DFT results

r²SCAN run on In4Pd3Rh (space group P4/mmm) finished: formation energy from the elements = -0.55 eV per atom
r²SCAN run on PtRhMg2 (space group P4/mmm) finished: average volume of magnesium atoms by Bader partitioning = 5.1 Å3, average volume of rhodium atoms by Bader partitioning = 24.1 Å3, average volume of platinum atoms by Bader partitioning = 25.8 Å3
r²SCAN+U run on PdMnCuO4 (space group Imma) finished: modulus of elasticity in shear = 48.6 GPa, modulus of elasticity in tension = 133 GPa, Poisson's ratio = 0.37, mass per unit volume = 6.25 g/cm^3, bulk modulus = 164 GPa, universal anisotropy factor AU = 0.48
r²SCAN+rVV10 run on C3H7FeN2O2S (space group P-1) finished: band-gap shift per unit pressure = -70.6 meV/GPa, calculated volumetric deformation potential of the energy gap = 0.77 eV, calculated logarithmic volume derivative of the minimum direct bandgap = 0.99 eV, relative change in magnetic moment per unit volumetric strain, (dM/M)/(dV/V) = 2.42, bulk modulus = 11.0 GPa
r²SCAN run on CdHgF5 (space group C2/c) finished: average volume per atom = 16.8 A^3/atom
r²SCAN run on InMn2Hf2 (space group Cmmm) finished: occupation n_5p per In atom = 2.5, band center ε_5p − EF of occupied In states = -2.96 eV
r²SCAN+U run on PuTl2O2F4 (space group C2/m) finished: hull distance = 88 meV atom⁻¹, mass per unit volume = 7.89 g/cm^3
r²SCAN+U run on NbZrCrO6 (space group P42nm) finished: average volume per atom = 11.5 A^3/atom
r²SCAN run on BiCm3Sn4O14 (space group R-3m) finished: mh* (ab plane) = 2.5 mₑ, hole eff. mass (c direction) = 2.8 mₑ
r²SCAN run on ZnGa6Al12 (space group R-3) finished: imaginary part of the dielectric constant due to interband transitions at 0.5 eV = 292, imaginary part of the dielectric constant due to interband transitions at 0.75 eV = 173, imaginary part of the dielectric constant due to interband transitions at 1 eV = 120, imaginary part of the dielectric constant due to interband transitions at 1.25 eV = 80, imaginary part of the dielectric constant due to interband transitions at 1.5 eV = 56, imaginary part of the dielectric constant due to interband transitions at 2 eV = 29
r²SCAN run on Lu2Rh2O7 (space group Fd-3m) finished: imaginary part of the dielectric constant due to interband transitions at 3 eV = 2.1, imaginary part of the dielectric constant due to interband transitions at 5 eV = 5.8
r²SCAN+rVV10 shifted to the HSE06 gap run on Cs2PtSe2 (space group Immm) finished: n∞ = 2.39, ion-clamped dielectric constant = 5.70, 589 nm refractive index = 2.58, birefringence Δn at long wavelengths = 0.567, birefringence at 589 nm = 0.783, optical absorption edge at 1 μm⁻¹ (direct transitions only) = 2.67 eV
HSE run on half-Heusler SnPtMg finished: calculated energy gap = 0.00 eV
r²SCAN run on Ag2SiAs2 (space group I-42d) finished: dNN(Si–As) = 2.35 Å, dNN(Ag–As) = 2.60 Å
r²SCAN+rVV10 run on Cu3Cs3P2 (space group R-3m) finished: dNN(Cu–P) = 2.22 Å, dNN(Cs–P) = 3.59 Å, dNN(Cs–Cu) = 3.60 Å
HSE run on NiTiBaP2 (space group I-4m2) finished: calculated smallest direct gap = 0.38 eV, calculated band gap including spin-orbit coupling = 0.30 eV, calculated minimum vertical band gap in the presence of SOC = 0.35 eV
r²SCAN run on InZnDy (space group P63/mmc) finished: electronic DOS at the Fermi energy = 0.57 per eV per atom
r²SCAN+rVV10 run on CeCa2LiTe4 (space group P2/m) finished: formation energy from the elements = -1.70 eV per atom
r²SCAN+U+rVV10 run on NiCuCsCl6 (space group C2) finished: hole effective mass mh* at 2° from [100] = 5.6 mₑ, b-axis hole mass mh,b = 10 mₑ
r²SCAN+rVV10 run on Pu2MgCs2Se6 (space group C2/m) finished: Cs-site Vzz = -12.2 ×10²¹ V/m², EFG asymmetry (Cs) = 0.01, Cs quadrupolar coupling magnitude = 1.01 MHz, frequency of the uppermost Cs NQR line = 0.217 MHz, Mg-site Vzz = 0.102 ×10²¹ V/m², EFG asymmetry (Mg) = 0.86
r²SCAN run on HgBaO2 (space group P6322) finished: modulus of elasticity in shear = 18.0 GPa, modulus of elasticity in tension = 49.0 GPa, Poisson's ratio = 0.36, mass per unit volume = 7.25 g/cm^3, bulk modulus = 54.3 GPa, universal anisotropy factor AU = 1.4
HSE run on Na2PtCl2F4 (space group C2/m) finished: calculated energy gap = 3.68 eV
r²SCAN+rVV10 run on PmCsGeBr6 (space group P312) (remark: 4f levels left out) finished: calculated energy gap = 3.68 eV
r²SCAN run on Co4EuLiP4 (space group P4/mmm) finished: real part of the dielectric constant at a wavelength of 633 nm = -0.97, imaginary part of the dielectric function at 633 nm = 15